[HSE06@PBE] GeSnO4 (Cmmm, #65), under uniaxial strain of +3% in the [010] direction, other dimensions fixed: theoretical lowest direct band-gap energy E_dir = 2.517 eV
[LDA] bismuth aluminum oxide BiAl3O6 (Pm, #6): theoretical lowest direct band-gap energy E_dir = 1.019 eV
[HSE06@PBE] As4Se3S3, two-dimensional structure: theoretical lowest direct band-gap energy E_dir = 2.710 eV
[HSE03] AlBAs2 (P3m1, #156), using the GaBAs2 cell parameters: theoretical lowest direct band-gap energy E_dir = 0.700 eV
[HSE06@PBE] Ge2As2Te5 (P-3m1), +1% uniaxial strain along [11-20]: theoretical lowest direct band-gap energy E_dir = 0.585 eV
[PBEsol0] MgHg4SeTe4 (R3m, #160): theoretical lowest direct band-gap energy E_dir = 0.580 eV
[GW (G₀W₀@PBE)] rock-salt LiBr (Fm-3m, #225), at 20 GPa: theoretical lowest direct band-gap energy E_dir = 8.282 eV [expt.: LiBr (NaCl structure, Fm-3m) at ambient pressure: band gap 7.95 eV]
[PBEsol] GeSi4C5 (R3m, #160), (0001) in-plane biaxial strain of +3%: theoretical lowest direct band-gap energy E_dir = 2.913 eV